DFT results

crystal  case  method  remark  formation energy (charge -1) [eV]
N on O's site in amorphous InGaZnO4 of low density (5.24 g/cm³)  at an O site originally bonded to Ga at 1.81 Å, Ga at 1.85 Å, Zn at 2.01 Å, Fermi level at the conduction band minimum, against ½N2 and ½O2  HSE06 hybrid DFT  a learned potential made the glass; not checked against measurements, and a related check on crystals missed; one site in one model; may include the glass's own relaxation; includes a lasting rearrangement of the glass  3.97